| crystal | symmetry | method | energy of formation [eV/atom] |
|---|---|---|---|
| Rb2IrF6 | P-3m1 | DFT-r2SCAN | -2.4 |